First-principles data

According to anisotropic Eliashberg theory in PBEsol, cubic Th$_4$C$_3$P in #221 has a superconducting temperature by anisotropic Eliashberg theory of 5.4 K.